Formula & Space group & Method & Calculated smallest direct gap [eV] \\
\hline
tungsten ditelluride & P-6m2 & HISS & 1.416 \\